First-principles data

| crystal | space group | system | method | remark | result |
|---|---|---|---|---|---|
| Si4GeSn3 | Cm | - | GGA-PBEsol | - | electronic density of states near the Fermi level (within about 0.2 eV) 0.038 states/eV per atom |
| SrCaTi2SnO8 | Cm | - | HSE06 | - | density 4.495 g/cm³; average nearest-neighbour interatomic distance 2.014 Å; unit cell dimension a 11.52 Å; b-axis length 6.125 Å; cell parameter along the c axis 5.273 Å; lattice parameter β (conventional cell) 111.0 degrees |
| Pd2In3 | P-3m1 | +1.2% uniaxial strain along [0001] | r²SCAN+SOC | - | electronic density of states near the Fermi level (within about 0.2 eV) 0.276 states/eV per atom; tension-positive uniaxial stress 1.571 GPa |
| LaScIn2O6 | R-3 | - | r²SCAN | - | density 5.586 g/cm³; average nearest-neighbour interatomic distance 2.151 Å; unit cell dimension a 5.529 Å; cell parameter along the c axis 17.16 Å; mean Sc-site bond distance (CN = 6) 2.141 Å |
| Ti2MoAl | P4/mmm | - | rev-vdW-DF2 | - | E_f -0.34 eV per atom |
| SnGe | Imm2 | - | CHGNet 0.3.0 (machine-learned potential) | doubtful: it relaxed to a cell whose proportions differ from the given one's by over 8% | volume 29.4 Å^3/atom |
| GaAsO3 | R3m | - | GGA-PBEsol | - | electron effective mass 0.36 m0 |
| SrAuPtSi2 | I-4m2 | - | GGA-PBEsol | - | volume 18.7 Å^3/atom |
| LiSc2BiO6 | R3 | - | WC | doubtful | hole eff. mass (directional harmonic avg.) 2.647 m0 |
| Ba2CoZnO2Se2 | P3m1 | - | SevenNet-0 (machine-learned potential) | not the ground state | wavenumber of the lowest-lying optical phonon at the Brillouin zone centre (negative if imaginary) 41.47 cm^-1 |
| CuAuSn | I4/mmm | +4.5% uniaxial strain along [110] | r²SCAN | without LO-TO splitting | highest phonon wavenumber at q = 0 (without LO–TO splitting) 175 cm^-1 |
| AgAsO3 | C2/m | - | GW (G₀W₀@HSE06) | - | computed energy band gap 2.60 eV |
| RbIn2 | Imma | - | HSE06 | - | computed energy band gap 0.00 eV |
| TaWSe3S | Pm | +1.5% biaxial strain in the (001) plane, other dimensions held | r²SCAN | - | electronic density of states near the Fermi level (within about 0.2 eV) 0.448 states/eV per atom |
| ordered BeZn0.5Cd0.5Te2 | Pm | - | GGA-PBEsol | - | electron effective mass 0.39 m0 |
| RbTlSb2S4 | C2 | - | GGA-PBEsol | - | wavenumber of the lowest-lying optical phonon at the Brillouin zone centre (negative if imaginary) 26.95 cm^-1 |
| Ag4TiTe4 | I-42m | -1.5% biaxial strain in the (110) plane | PET-OMAD-S+D3(BJ) (machine-learned potential) | - | E_strained − E_unstrained 2.779 meV per atom; average in-plane stress (tensile positive) -1.135 GPa |
| SrNiSi2 | R-3m | - | LDA (VWN) | - | computed energy band gap 0.00 eV |
| La2YLuO6 | P21/c | - | r²SCAN | - | volume 15.0 Å^3/atom |
| ordered Cs0.25K0.75Cl | Cmmm | +4.5% biaxial strain in the (010) plane, other dimensions held | PET-OMAD-S (machine-learned potential) | - | wavenumber of the lowest-lying optical phonon at the Brillouin zone centre (negative if imaginary) 43.94 cm^-1 |
| TiNbAl | P63/mmc | - | LDA | - | volume 15.9 Å^3/atom |
| Cu2SnCl6 | R3 | -3% biaxial strain in the (0001) plane | r²SCAN+D3(BJ) | - | volume 21.9 Å^3/atom |
| Ta2Ti3VC3 | P3m1 | - | r²SCAN | - | E_f -0.68 eV per atom |
| TiSiC2 | P-4m2 | - | GGA-PBEsol | without LO-TO splitting | highest phonon wavenumber at q = 0 (without LO–TO splitting) 809 cm^-1 |
| K2Tl3InBr6 | C2 | - | r²SCAN | - | shortest center-to-vertex distance in the Br coordination polyhedron 3.285 Å; maximum distance from Br to its first-shell neighbors 3.375 Å |
| BaAuInGe2 | I4mm | on the lattice of BaAuAlGe2 | r²SCAN | - | computed energy band gap 0.00 eV |
| LaYSiSe | R3m | - | PET-MAD-S 1.6 (machine-learned potential) | - | volume 27.5 Å^3/atom |
| Co6SiGe | Fm-3m | - | GGA-PBEsol | - | electronic density of states near the Fermi level (within about 0.4 eV) 1.528 states/eV per atom; spin polarization near the Fermi level -31.09 %; G_H 122.5 GPa; VRH Young's modulus 315.8 GPa; highest Γ-point phonon frequency of the simulation cell 339.0 cm^-1; largest single-site spin moment (m_max) 0.449 μB |
| MnAu5 | P-62m | at 3 GPa | PBEsol+DMFT | - | maximum long-time d-shell magnetic moment in the paramagnetic phase 3.909 μB; largest instantaneous d-shell magnetic moment 3.987 μB |
| NbRh | Pm-3m | - | HSE06 | - | E_f -0.24 eV per atom |
| Ag4Ta2AsPO12 | P1 | - | r²SCAN | - | hole eff. mass (directional harmonic avg.) 2.750 m0; highest Γ-point phonon frequency of the simulation cell 1059 cm^-1; ΔH_mix relative to Ag2TaAsO6 (P-1) and Ag2TaPO6 (P-1) 2.912 meV per atom |
| CaMgYWO6 | Cm | - | GGA-PBEsol | - | wavenumber of the lowest-lying optical phonon at the Brillouin zone centre (negative if imaginary) 114.7 cm^-1 |